DFT results

1. amorphous InGaZnO4 of low density (5.24 g/cm³), Zn atom (bonded to 4 O; 3.16 Å from the defect) at an O vacancy holding one H (charge -1; as H on metal; the missing O was bonded to 1 In, 1 Ga and 1 Zn; nearest metals Ga at 1.8 Å, Zn at 2.1 Å, In at 2.3 Å, Zn at 2.9 Å and Zn at 3.2 Å): DFT-r2SCAN (remark: such values missed their lab check; a learned potential made the glass; it may ionize in a larger cell; metals trap two of the electrons, and in HSE06 such forms are almost never as stable as charge +1) quadrupole coupling C_Q of ⁶⁷Zn 20.2 MHz, field-gradient asymmetry η 0.36